Calculated properties

1. SnSi7 [Amm2]: DFT-LDA calculated largest Eg near the Fermi energy 0.204 eV, calculated energy separation between the highest filled and lowest empty states 0.204 eV
2. ordered Sn0.5Ge0.25Si0.25 [R3m]: hybrid DFT (HSE06) calculated largest Eg near the Fermi energy 0.281 eV, calculated energy separation between the highest filled and lowest empty states 0.281 eV
3. CdInAlO4 [Cm], neutral V_Cd, 28-atom supercell, -1.6% in-plane biaxial strain, (11-20)-oriented in the ordered crystal's frame: PBEsol+D3(BJ) calculated largest Eg near the Fermi energy 1.307 eV, calculated energy separation between the highest filled and lowest empty states 0.000 eV
4. Sb2Te3, sheet: revPBE calculated largest Eg near the Fermi energy 0.741 eV, calculated energy separation between the highest filled and lowest empty states 0.741 eV
5. Ge2SiN4 [Pm], neutral V_N (site 8 of 8), simulation box of 42 atoms: DFT (PBE) (remark: doubtful: the moment doesn't fit the electron count, so bands are partly filled on this k-mesh) calculated largest Eg near the Fermi energy 0.992 eV, calculated energy separation between the highest filled and lowest empty states 0.000 eV
6. ordered ZnSe0.25Te0.75 [Amm2], neutral V_Te (site 2 of 2), simulation box of 32 atoms: HSE06@PBE calculated largest Eg near the Fermi energy 1.501 eV, calculated energy separation between the highest filled and lowest empty states 1.501 eV
7. Ga3AlP3As [R3m]: PBEsol+D3(BJ) calculated largest Eg near the Fermi energy 1.263 eV, calculated energy separation between the highest filled and lowest empty states 1.263 eV
8. InGa2P3 [I-4m2]: hybrid DFT (HSE06) calculated largest Eg near the Fermi energy 2.029 eV, calculated energy separation between the highest filled and lowest empty states 2.029 eV